{"formula": "Mn2Al(102) surface", "sg": "I4/mmm, no. 139", "xc": "DFT-r2SCAN", "vacuum work function [eV]": 4.26}
{"formula": "cadmium hafnate(140) surface", "sg": "Pnma, no. 62", "xc": "DFT-r2SCAN", "surface energy per unit area [J/m^2]": 1.39}
{"formula": "Sc3AsTe2", "sg": "C2/c, no. 15", "xc": "anisotropic Eliashberg theory in r²SCAN", "anisotropic Eliashberg T_c (r2SCAN) [K]": 0.0}
{"formula": "ThCr2Si2-type PrNi2As2", "sg": "I4/mmm, no. 139", "xc": "DFT-r2SCAN", "K_0 [GPa]": 112}
{"formula": "Ti3SnC2 MAX phase", "sg": "P63/mmc", "xc": "DFT-r2SCAN", "cell volume per atom [Å³ per atom]": 13.3}
{"formula": "lanthanum orthoantimonate", "sg": "P21/c, no. 14", "case": "non-spin-polarized", "xc": "DFT-r2SCAN", "mass density [g/cc]": 4.66, "atomisation energy per atom [eV per atom]": 5.38}
{"formula": "CsMgP", "sg": "P4/nmm, no. 129", "xc": "HSEsol", "high-frequency dielectric constant": 5.89, "frequency of the lowest-lying optic mode at the zone centre [1/cm]": 61, "highest Γ-point phonon frequency including LO–TO splitting [1/cm]": 359}
{"formula": "Sr2P2Se6(100) surface", "sg": "P21/c, no. 14", "xc": "r²SCAN+rVV10", "IP [eV]": 5.64}